Computed values

Q: What does r²SCAN give for Mg2MnAu3Sb3 [P21/c]?
A: The volume is 22.0 Å³/atom.

Q: What does r²SCAN give for Y3AlB [Pm-3m]?
A: The crystallographic density Dx is 4.01 g/cm³, the energy relative to the most stable decomposition products is 163 meV per atom, the cohesive energy per atom is 4.66 eV per atom and the density of states at the Fermi level is 1.04 per eV per atom.

Q: What does r²SCAN+U give for CaCoTi2O6 [P42/nmc]?
A: The shear modulus is 117 GPa and the E-modulus is 297 GPa.

Q: What does r²SCAN give for BaMgPb [P4/nmm]?
A: The E_form is -0.65 eV per atom.